rubidium fluoride [P6$_3$/mmc, no. 194], substitutional Ba on the Rb site (Ba$_{Rb}$) by a hydrogen-like model (on r2SCAN+rVV10's band mass) (remark: a hydrogen-like estimate) => dopant donor level below the conduction-band bottom, by HSE06 0.21 eV, defect's deepest level by HSE06, from the nearer band edge 0.21 eV
BeBa$_3$O$_4$ [R$\bar{3}$c, no. 167], substitutional F on the O site (F$_{O}$) by the study of a defect in HSE06 (with r2SCAN's lattice and size correction) => dopant donor level below the conduction-band bottom, by HSE06 0.14 eV, defect's deepest level by HSE06, from the nearer band edge 0.14 eV
wolframite-type scandium tantalate [P2/c, no. 13], substitutional Zr on the Sc site (Zr$_{Sc}$) by the study of a defect in HSE06 (on r2SCAN's structures) => dopant donor level below the conduction-band bottom, by HSE06 0.47 eV, defect's deepest level by HSE06, from the nearer band edge 0.47 eV
ScWO4Cl [P4/nmm], F on O's site by the study of a defect in HSE06 (on r2SCAN's structures) => dopant donor level below the conduction-band bottom, by HSE06 0.90 eV, defect's deepest level by HSE06, from the nearer band edge 0.90 eV
ordered Cs$_{0.75}$K$_{0.25}$Na$_2$BO$_3$ [Pmm2, no. 25], substitutional F on the O site (F$_{O}$) by the study of a defect in HSE06 (on r2SCAN's structures) => dopant donor level below the conduction-band bottom, by HSE06 0.61 eV, defect's acceptor level by HSE06, above the valence-band top 4.49 eV, defect's deepest level by HSE06, from the nearer band edge 0.61 eV
In$_2$VO$_8$P [Amm2, no. 38], substitutional F on the O site (F$_{O}$) by the study of a defect in HSE06 (on r2SCAN's structures) => dopant donor level below the conduction-band bottom, by HSE06 1.75 eV, defect's acceptor level by HSE06, above the valence-band top 4.61 eV, defect's deepest level by HSE06, from the nearer band edge 1.75 eV
VTaO$_5$ [Pnma, no. 62], substitutional F on the O site (F$_{O}$) by a hydrogen-like model (on r2SCAN's band mass) (remark: a hydrogen-like estimate) => dopant donor level below the conduction-band bottom, by HSE06 0.03 eV, defect's deepest level by HSE06, from the nearer band edge 0.03 eV
orthorhombic bismuth metasilicate [Cmc2$_1$, no. 36], substitutional F on the O site (F$_{O}$) by the study of a defect in HSE06 (with r2SCAN's lattice and size correction) => dopant donor level below the conduction-band bottom, by HSE06 0.46 eV, defect's acceptor level by HSE06, above the valence-band top 3.60 eV, defect's deepest level by HSE06, from the nearer band edge 0.46 eV